Calculated properties

Neutral silicon on the germanium site (SiGe) (site 8 of 9) in SnGe9Si2 (Cm) (36-atom cell) was studied in r2SCAN0, where its theoretical largest eigenvalue gap in the neighborhood of the Fermi level equals 1.192 eV and its theoretical occupied-unoccupied gap equals 1.192 eV.
Within RS-DDH, In2GaBP4 (Pm) is found to have a theoretical largest eigenvalue gap in the neighborhood of the Fermi level of 0.805 eV and a theoretical occupied-unoccupied gap of 0.805 eV.
A neutral sulfur vacancy (VS) (site 4 of 4) in Zn2SSe (Pm) (32-atom cell) was studied in HSE06, where its theoretical largest eigenvalue gap in the neighborhood of the Fermi level equals 2.246 eV and its theoretical occupied-unoccupied gap equals 2.246 eV.
Within evGW@r2SCAN, BaSr2S3 (P-3m1) is found to have a theoretical largest eigenvalue gap in the neighborhood of the Fermi level of 4.128 eV and a theoretical occupied-unoccupied gap of 4.128 eV.